First-principles data

r²SCAN with an RPA correction predicts that the I2-type BSF on (0001) in hexagonal zinc oxide (ZnO) (P6₃mc) (remark: the same calculation in r2SCAN missed its lab check) has a planar fault energy of 95.7 mJ/m². HSE06 on r²SCAN geometries gives the four-layer hexagonal inclusion on (111) in cubic gallium phosphide (GaP) (F-43m) (for the two interfaces together) (remark: not checked against measurements) a planar fault energy of 81.8 mJ/m². r²SCAN gives the I2-type BSF on (0001) in hexagonal aluminum nitride (AlN) (P6₃mc) (p = 2×10²⁰ cm⁻³) (remark: not checked against measurements) a planar fault energy of 209 mJ/m². PBEsol on r²SCAN geometries gives the intrinsic stacking fault on (111) in Si (Fd-3m) (with 10×10²⁰ free holes per cm³) (remark: not checked against measurements) a planar fault energy of 24.5 mJ/m². HSE06 on r²SCAN geometries predicts that the coherent (111) twin boundary in cubic zinc telluride (ZnTe) (F-43m) (rotation-type twin) (remark: not checked against measurements) has a planar fault energy of 8.6 mJ/m². HSE06 on r²SCAN geometries gives the coherent (111) twin boundary in cubic carbon (C) (Fd-3m) (remark: not checked against measurements) a planar fault energy of 134 mJ/m². HSE06 on r²SCAN geometries predicts that the ISF lying in the (111) plane of cubic germanium (Ge) (Fd-3m) (normal strain of −3% across the plane (negative = compressive), σ_⊥ held at the resulting value and its work included) (remark: not checked against measurements) has a planar fault energy of 89.1 mJ/m². LDA on r²SCAN geometries gives the prismatic SF lying in the (11-20) plane of hexagonal boron nitride (BN) (P6₃mc) (R = 1/2[1-101]) (remark: not checked against measurements) a planar fault energy of 2434 mJ/m². LDA on r²SCAN geometries predicts that the ISF lying in the (111) plane of cubic gallium antimonide (GaSb) (F-43m) (p = 2×10²⁰ cm⁻³) (remark: not checked against measurements) has a planar fault energy of 46.8 mJ/m². PBEsol on r²SCAN geometries gives the coherent (111) twin boundary in cubic Ni₃Ga (Pm-3m) (remark: not checked against measurements) a planar fault energy of 17.9 mJ/m². r²SCAN with an RPA correction predicts that the coherent (111) twin boundary in cubic gallium arsenide (GaAs) (F-43m) (rotation-type twin) (remark: not checked against measurements) has a planar fault energy of 20.9 mJ/m². r²SCAN gives the I2 stacking fault on (0001) in a random wurtzite Al0.667Sc0.333N alloy (without segregation) (remark: this method missed its lab check; a relaxation didn't converge) a specific fault energy of 503 mJ/m². PBEsol on r²SCAN geometries gives the coherent (10-11) twin boundary in hexagonal yttrium (Y) (P6₃/mmc) (remark: not checked against measurements) a planar fault energy of 55.7 mJ/m². PBEsol on r²SCAN geometries gives the three-layer (111) twin lamella in cubic beryllium selenide (BeSe) (F-43m) (for the two interfaces together) (remark: not checked against measurements) a planar fault energy of 21.6 mJ/m². r²SCAN gives the (110) antiphase boundary in cubic zinc selenide (ZnSe) (F-43m) (with in-plane displacement from the ideal configuration, p-type, carrier density 2×10²⁰ cm⁻³) (remark: not checked against measurements) a planar fault energy of 1873 mJ/m².